{"compound": "MgRb2SnTe4", "space_group": "#121", "method": "DFT-r2SCAN", "enthalpy of formation [eV atom⁻¹]": -0.93}
{"compound": "CaRh2Sn", "space_group": "#225", "method": "DFT-r2SCAN", "enthalpy of formation [eV atom⁻¹]": -0.58}